Computed values

Q: What does rev-vdW-DF2 give for atomic O on the Al-terminated γ-TiAl(110) surface (indices of the four-atom cell, 1.5 O atoms/nm², most stable site)?
A: The height of O relative to the top atomic plane of the clean surface is 0.07 Å, the O–Al nearest-neighbour distance is 1.96 Å, the O–Ti nearest-neighbour distance is 2.06 Å and the Bader charge of the oxygen atom is -1.58 e.